At the r2SCAN+rVV10 level, Hf3CrSe8 in P-3m1, trigonal shows a volume per atom of 24.0 A^3/atom.

At the PET-OMat-S+D3(BJ) (machine-learned potential) level, C18H10Te4 in P-1, triclinic (at a pressure of 3 GPa) shows a volume per atom of 10.8 A^3/atom.

According to HSE06+D3(BJ), GeSeTe in Immm, orthorhombic (at a pressure of 4.5 GPa) has a volume per atom of 25.8 A^3/atom.

According to r2SCAN meta-GGA, Mg2SnO4 in Cmc21 has a volume per atom of 10.6 A^3/atom.

According to r2SCAN meta-GGA, Rb2SrCaAsP in Pm (-1.5% uniaxial strain along [100]) has a volume per atom of 36.1 A^3/atom.

According to DFT (PBEsol), Sc2Au2Ag3 in C2/m has a volume per atom of 17.6 A^3/atom.

At the r2SCAN meta-GGA level, ordered Mg0.5Zn0.5MoAs2 in P-3m1, trigonal shows a volume per atom of 17.8 A^3/atom.

At the GFN1-xTB (tight binding) level, Ge4SiC in P3m1 (at 10 GPa) shows a volume per atom of 17.8 A^3/atom.